Within r²SCAN, Mg5Se3Te2 in #44 is found to have a volume of 29 Å³/atom.
Within SG4, SrZn2PtGe in #107 (on the lattice of SrMg2PtGe) is found to have a density of states within about 0.2 eV of the Fermi energy of 0.499 states/eV per atom.